Computed values

e + As(O)H → O + AsH+ + 2e (dissociative ionization, gas phase) was studied in PBE0-D3(BJ)//ωB97X-D3(BJ) (remark: not checked against measurements), where its thermochemical threshold E_th(0 K) equals 14.04 eV.
the reaction Pt(CH3)3(Cp)* → Pt(cyclo[CCHCHCHCH])(CH3)3* + H* on Si-terminated PtSi(011) (axes b < a < c) was studied in harmonic transition-state theory on RPBE//rev-vdW-DF2 (remark: the reactant is unbound in this method, so this means little), where its decadic logarithm of the forward rate coefficient in s⁻¹ at 200 °C equals 3.5, its decadic logarithm of the forward rate coefficient in s⁻¹ at 300 °C equals 5.1 and its decadic logarithm of the forward rate coefficient in s⁻¹ at 400 °C equals 6.1.
The recoil ejection of GeCl from the surface of Si0.5Ge0.5(100)-(2×1), with one Cl on each dimer atom (kick along the outward normal to the group GeCl as a whole, which has 1 Ge-Ge and 2 Ge-Si bonds to the surface and whose Ge lies 2.07 Å below the highest atom, 1.22 nm² cell at 0 K, one trajectory after a recoil of 7.664 eV) was studied in r²SCAN molecular dynamics, where its Δz of GeCl at 156.27 fs equals 3.53 Å and its Δz of GeCl at 192.04 fs equals 4.02 Å.
Within HSE06-D3(BJ)//r²SCAN+rVV10 with a ωB97M-V cluster correction, the reaction SiH2(g) + Cl* → SiH2Cl* (insertion in a surface bond) at a surface Si atom that is rebonded to a step on stepped Si(001)-2x1:Cl surface, SB steps, rebonded edge structure (periodic surface cell, 4.73 nm²) (remark: not checked against measurements; a structure isn't fully relaxed) is found to have an adsorption energy of the reactant before it reacts (negative values mean binding) of -1.63 eV.
Within B3LYP-D4/C-PCM with 12 explicit outer waters, aqueous-phase [TiO(CH4N2O)(OH)2(H2O)2] (octahedral, singlet, ligand bound by 1 carbonyl O; ligand, in any protonation state: urea) is found to have a mean bond length from Ti to the ligand's carbonyl O of 2.140 Å, a mean Ti–O(oxido) bond length of 1.678 Å, a mean bond length ⟨Ti–OH⟩ of 1.908 Å, a mean Ti–O(aqua) distance of 2.383 Å, a number of H-bonds donated to outer-shell waters of 7 and a hydrogen-bond number N_HB (donor: outer waters, acceptor: solute) of 6.
Within rev-vdW-DF2, adsorbed SiFN(CH3)2 on Co/Si-terminated CoSi(100) (remark: this method missed its lab check) is found to have a formation energy, gas references CH4, NH3, SiH4, HF and H2 of -1.12 eV.
an isolated MgO(110) slab of 10 cation planes built from the B1 (Fm-3m) phase (2×2 cell, with 1 × (O replaced by 2 Cl) on each face per 50 Å² cell) was studied in r²SCAN+rVV10 (remark: not checked against measurements; the k-mesh can miss a band edge), where its bulk-referenced electron affinity (average of the two surfaces) equals 1.33 eV.
CCHCH2CC_ads on ruthenium (0001) was studied in rev-vdW-DF2, where its Bader net charge Q_ads equals -1.08 e, its ΔΦ (after minus before adsorption) at one adsorbate per 1.02 nm² equals -0.50 eV and its highest harmonic vibrational frequency of the adsorbate equals 3017 1/cm.
Within PBE0-D3(BJ)//ωB97X-D3(BJ), the gas-phase dissociative ionization e⁻ + Hdmamp → dmamp + H⁺ + 2 e⁻ (parent molecule: 1-dimethylamino-2-methyl-2-propanol, dmamp: 1-dimethylamino-2-methyl-2-propoxyl radical) is found to have a thermochemical threshold E_th(0 K) of 17.85 eV.
An inhibitor layer of butanethiol (bound by BuSH + OH* → C4H9S* + H2O) on amorphous WO3 with 4.1 OH per nm² (a model of tungsten's native oxide) (1.46 nm² cell) was studied in rev-vdW-DF2//r²SCAN+rVV10 (remark: r2SCAN+rVV10 missed its lab check on layers' densities and losses; one patch of a glass that a learned potential made; the full layer is unfavourable at 200 °C and 100 Pa; this layer may not form), where its coverage-dependent reaction energy per added molecule (3.4 to 4.1 molecules per nm²) equals 0.29 eV.
Within B2GP-PLYP-D3(BJ)//ωB97X-D3(BJ), the gas-phase dissociation SiMe2I2 → SiMe2I + I (remark: not checked against measurements) is found to have a ΔE_diss(0 K) of 3.28 eV.
the gas-phase reaction Ti(OiPr)4 → Ti(OH)(OiPr)3 + propene was studied in transition-state theory on ωB97M(2)//PBE0-D3(BJ) (remark: not checked against measurements), where its log10 of the high-pressure-limit rate constant in s⁻¹ at 200 °C equals -13.1, its log10 of the high-pressure-limit rate constant in s⁻¹ at 300 °C equals -8.3 and its log10 of the high-pressure-limit rate constant in s⁻¹ at 400 °C equals -5.0.
LaCuSi [P6_3/mmc, no. 194] (DFT-r2SCAN optimised crystal structure) was studied in r²SCAN + Boltzmann transport with a constant relaxation time (remark: this method missed its lab check on Hall coefficients for a constant mean free path; the mean Hall coefficient's sign depends on the scattering that is assumed; so anisotropic that a polycrystal's value can lie far from the mean), where its normal Hall coefficient at 295 K (low field along a, negative for n-type conduction) equals 7.80 ×10⁻¹⁰ m³/C, its 295 K low-field ordinary Hall coefficient (B along c, electrons negative, holes positive) equals 23.9 ×10⁻¹⁰ m³/C and its directional mean of the ordinary Hall coefficient for ω_cτ ≪ 1 at 295 K (R_H < 0 for electrons) equals 13.2 ×10⁻¹⁰ m³/C.
Hf-substituted perovskite CaTiO3 (5 Hf on Ti sites per 8 formula units) (one quasirandom arrangement, vanishing stress tensor, sp. gr. P1) was studied in DFT (PBEsol) (remark: not checked against measurements), where its frequency of the lowest optical mode at Γ in the 40-atom cell without LO-TO splitting equals 75 1/cm and its Gamma-point frequency of the top optical branch (40-atom cell, nonanalytic term omitted) equals 805 1/cm.
Within r²SCAN ΔSCF on r²SCAN+rVV10 geometries, a surface Al atom (bonded to 6 Ni and 4 Al, and to Ga of the adsorbate; 0.1 Å above the adsorbate-free surface's top heavy atom) beside intact adsorbed GaEt3 on bare NiAl (110) substrate (adsorbed at a surface density of 1.08 × 10¹⁴ per cm²) (remark: its lab check passed, but had no case like this; at best metastable, as a reacted form is lower) is found to have an Al 2p3/2 binding energy shift relative to the substrate peak of 0.34 eV, an Al 2p3/2 XPS shift due to initial-state effects, measured from the substrate's own peak of 0.48 eV and a final-state contribution to the Al 2p3/2 core-level shift relative to the substrate peak of -0.14 eV.
Within HISS, a near-interface N dangling bond back-bonded to two Si and one Ga for Si3N4 on polar Al0.25Ga0.75N faces (1.1 Å into the amorphous Si3N4 from interface 1, the metal face, (0001), of Al0.25Ga0.75N against Si3N4) (remark: one site in one model; the same calculation in HSE06 missed its lab check) is found to have an effective Hubbard correlation energy U of the defect at charge 0 of 0.32 eV.
Within TASK on r²SCAN geometries, 4H-SiC:Ge (P63mc, [Ge] = 1.0×10²¹ cm⁻³, 2.08% of C sites) (ordered neutral k-site dopants, 4 Si neighbors, undoped-host lattice (r2SCAN), site sym. 3m, w/o SOC) (remark: not checked against measurements; another form is close in energy, and other methods may prefer it) is found to have a shift on doping of the fourth-lowest level into which the conduction band edge splits of 0.302 eV and a spectral weight of the fourth-lowest level into which the conduction band edge splits of 8 %.
Within ωB97M-V//ωB97X-D3(BJ), the gas-phase ion-pair formation e⁻ + Ru(tBu-dad) → Ru⁺ + tBu-dad⁻ + e⁻ (tBu-dad: 1,4-di-tert-butyl-1,4-diazabutadiene) (remark: not checked against measurements; far from the other functionals; a ground state's spin is unsure; an atom's spin-orbit lowering may be too small) is found to have a thermochemical threshold E_th(0 K) of 9.01 eV.
Within r²SCAN with semicore states, an O atom (bonded to 1 In, 1 Ga and 1 Zn at 1.84 to 2.16 Å) in amorphous InGaZnO4 of low density (5.53 g/cm³) (defect-free, quenched sample 1) (remark: such values missed their lab check; a learned potential made the glass) is found to have a C_Q (e²qQ/h) of ¹⁷O of 4.56 MHz.
Si3Ge (P-4m2) with Al on 1.04% of the Si sites (3.8×10²⁰ cm⁻³) (ordered alloy, periodic array of neutral dopants, site beside 2 Si and 2 Ge, at the undoped r2SCAN lattice, site symmetry mm2) was studied in r2SCAN meta-GGA (remark: not checked against measurements; another form is close in energy, and other methods may prefer it), where its change in the Fermi level's distance below the VBM on including SOC (rigid bands of the undoped host holding as many holes) equals 0.036 eV.
A C atom (in a molecule with no bond to the surface; bonded to 3 H and N; one of 6 alike) of intact adsorbed HfCp(NMe2)3 on amorphous SiO2 with a surface Si-CH3 density of 4.1 nm⁻² (adsorbed at a surface density of 0.69 × 10¹⁴ per cm²) was studied in r²SCAN on r²SCAN+rVV10 geometries (remark: one small patch, and a learned potential made the glass), where its Bader charge on C in the ground state equals 0.37 e, its Bader charge of C with the core hole (hole charge included) equals -0.76 e, its extra electrons in the adsorbate's Bader volumes with the core hole relative to the ground state (overestimate of charge transfer) equals 0.05 and its peak-to-peak variation of the initial-state carbon 1s shift among like atoms equals 0.18 eV.
Within r2SCAN meta-GGA, polar orthorhombic (Pca21) ZrO2 with Sr on 6.25% of the cation sites and compensating vacancies on 3.12% of the O sites ((001) film at -2% biaxial strain, one quasi-random Zr30Sr2O62 cell, single domain, axis 1 the long one and 3 along the polarization as counted from fluorite) (remark: not checked against measurements) is found to have a piezoelectric stress constant e31 of -0.67 C/m2, a piezoelectric stress constant e32 of -2.20 C/m2, a piezoelectric stress constant e15 of -0.11 C/m2 and a piezoelectric stress constant e24 of 0.65 C/m2.
The reaction HBr(g) → Br(surface) + 1/2 H2(g) on clean Al(111) surface after uptake of 10.9 Br atoms/nm² (0.83 nm^2 surface supercell) was studied in RPBE//r²SCAN+rVV10 (remark: r2SCAN+rVV10 missed its lab check; a rebuilt layer, which a real surface needn't reach), where its mean energy of reaction for building up this coverage from zero equals -0.92 eV.
Within HSE06 hybrid DFT, a vacancy of F in CaF2 [Fm-3m] (in its lowest form at each charge) (remark: the supercell may bias an open shell's anisotropy; not checked against measurements) is found to have an elastic dipole P at charge 0, with P_ij = P δ_ij (positive for expansion of the host) of 0.6 eV.
a single extra Li atom in B- and P-containing silicate glass (BPSG) with 3 B and 2 P per 14 Si (charge: +1, configurational average over supercells) was studied in DD-PBE0 on r²SCAN geometries (remark: not checked against measurements; the glass is a bond-switching model), where its E_m for migration 10 Å away from the lowest-energy site equals 1.69 eV.
Within DFT-LDA, layered hexagonal (held flat) ZnO with Mg on 66.7% of the cation sites (clamped to the wurtzite phase's (0001) plane at 0% biaxial strain, one quasi-random Mg32Zn16O48 cell) (remark: not checked against measurements) is found to have an energy relative to the wurtzite film of 135.3 meV per formula unit.
Within RPBE, V_O near the a-SiO2/1L-MoS2 interface (2.5 Å into the amorphous SiO2 from interface 1, total charge 0, reaction: Si-Si + HF → Si-F + H-Si) (remark: one path at one site in one model; not checked against measurements) is found to have an activation energy of the forward reaction of 1.00 eV, an activation energy for the reverse reaction, E_a,r of 3.38 eV and a total-energy change from initial to final state of -2.38 eV.
The point defect Co(Ga) in gallium(III) antimonide (growth conditions chosen to minimise the dopant's formation energy, chemical potentials of -0.16 eV (Co) and -0.26 eV (Ga) referenced to the elements) was studied in r²SCAN+rVV10 with HSE06 band edges (remark: an unsure finite-size correction; not checked against measurements), where its E_form at the VBM (q = 0) equals 1.49 eV, its E_form at the VBM (q = -1) equals 1.60 eV, its E_form at the VBM (q = -2) equals 2.55 eV, its E_form at the VBM (q = -3) equals 4.26 eV and its formation energy (E_F = E_g/2) equals 1.16 eV.
P segregated at the Σ9 (221)[1-10] symmetric tilt grain boundary in bcc Mo (area per solute atom of 0.89 nm²) was studied in r2SCAN meta-GGA (remark: this method missed its lab check), where its E_seg at the most favorable segregation site, relative to a substitutional site in bulk Mo (negative if bound) equals -2.27 eV.
Within r²SCAN with half a core hole, an O atom (neighbours Ga at 1.85 Å (which has 4 O), Ga at 1.87 Å (4 O), Zn at 2.02 Å (4 O)) in a-In–Ga–Zn–O with cation ratio In:Ga:Zn = 1:3:2 (no defects, quench no. 1, restructured to lower energy, spectral broadening 1 eV, energy calibration based on the experimental peak position of ZnO) (remark: not checked against measurements; a learned potential made the glass) is found to have a σ_peak (O K-edge absorption, 1st of 2 peaks) of 1.52 Mb and an O K-edge absorption cross section at the 2nd of 2 peaks of 0.49 Mb.
the gas-phase reaction AsH2(NEt2) → AsH2(NHEt) + C2H4 was studied in PBE0-D3(BJ) (remark: not checked against measurements), where its H_TS − H_reactants at 298 K, single step equals 259.8 kJ mol⁻¹ and its activation entropy ΔS‡ at T = 298 K and p = 1 bar for a single step equals -1 J/(mol K).
a single gas-phase pair of neutral Ge and Kr atoms (lowest electronic state found, classical scattering, repulsive part of the potential, vs. center-of-mass energy) was studied in scalar-relativistic ωB97M-V (remark: not checked against measurements), where its momentum-transfer cross section at 100 eV equals 4.34 Å², its momentum-transfer cross section at 300 eV equals 2.59 Å², its momentum-transfer cross section at 1000 eV equals 1.41 Å² and its momentum-transfer cross section at 3000 eV equals 0.736 Å².